DFT results

Si(111), with one OH on each top Si atom, after replacing 5.2 OH per nm² by Cl, reaction OH(surface) + HCl(g) → Cl(surface) + H2O(g), 1.15 nm² cell / HSE06//r2SCAN+rVV10 (remark: r2SCAN+rVV10 missed its lab check on metals) / mean reaction energy (from zero up to this coverage): -0.13 eV / mean reaction energy (from 2.6 per nm² up to this coverage): -0.10 eV